Calculated properties

We ran MACE-MPA-0+D3(BJ) (machine-learned potential) on KBa2SbO (P4/mmm, No. 123) and found that its bulk modulus is 45 GPa.
When Cs2PdF3Cl (Amm2, No. 38) is calculated with PET-MAD-S 1.6 (machine-learned potential), the bulk modulus is 19 GPa.
When Y2S2Se (Immm) is calculated with r2SCAN meta-GGA, the bulk modulus is 55 GPa.
We ran HSE06 hybrid DFT on Na2ScBiS4 (P2/m) and found that its bulk modulus is 49 GPa.
When Pd9AlSn2 (P-3m1) is calculated with HSE06 hybrid DFT, the bulk modulus is 167 GPa.
We ran PET-MAD-S 1.6 (machine-learned potential) on Cu2MgGeTe4 (I-4, No. 82) and found that its bulk modulus is 48 GPa.
When the tin bismuth telluride Sn2Bi2Te5 (P-3m1, No. 164) is calculated with DFT-LDA, the bulk modulus is 42 GPa.
When MgInZr8Ag2 (I4/mmm) is calculated with DFT (PBEsol) (remark: doubtful: it relaxed to a cell whose proportions differ from the given one's by over 8%), the bulk modulus is 89 GPa.